Computed values

HSE06 on r2SCAN geometries predicts that a Zn atom (bonded to 4 O; 3.56 Å from the defect) at interstitial H (charge -1; as a hydroxyl; nearest metals Ga at 2.5 Å, Zn at 2.7 Å, In at 3.0 Å, In at 3.2 Å and Zn at 3.6 Å) in amorphous form of InGaZnO4 (remark: such values missed their lab check; a learned potential made the glass; metals trap two of the electrons, and in HSE06 such forms are almost never as stable as charge +1; includes a lasting rearrangement of the glass) has a ⁶⁷Zn quadrupole coupling constant (C_Q) of 36.6 MHz.
LAK on r2SCAN geometries predicts that a Zn atom (bonded to 4 O; 3.65 Å from the defect) (the lower in coupling of 2 such) at an O vacancy holding two H (charge +2; as one H on metal and a hydroxyl; the missing O was bonded to 2 Ga and 2 Zn; nearest metals Ga at 1.8 Å, Zn at 2.6 Å, Zn at 2.9 Å, Ga at 3.0 Å and Zn at 3.1 Å) in amorphous GaZnO_x (Ga/Zn = 1/1) (remark: such values missed their lab check; a learned potential made the glass) has a ⁶⁷Zn quadrupole coupling constant (C_Q) of -30.0 MHz.
HSE06 on r2SCAN geometries gives a Zn atom (bonded to 5 O; 3.62 Å from the defect) at an O vacancy holding one H (charge +1; as H on metal; the missing O was bonded to 1 In, 1 Ga and 2 Zn; nearest metals Ga at 1.9 Å, Zn at 2.0 Å, Zn at 2.4 Å, In at 2.8 Å and Zn at 3.6 Å) in amorphous In-Ga-Zn oxide (In:Ga:Zn = 1:3:6) (remark: such values missed their lab check; a learned potential made the glass) a ⁶⁷Zn quadrupole coupling constant (C_Q) of 17.3 MHz.
r2SCAN with semicore states predicts that a Zn atom (bonded to 4 O at 1.96 to 2.06 Å) in In-Ga-Zn oxide (amorphous, 2:1:1 metal atomic ratio) (defect-free quenched configuration #7) (remark: such values missed their lab check; a learned potential made the glass) has a ⁶⁷Zn quadrupole coupling constant (C_Q) of -19.9 MHz.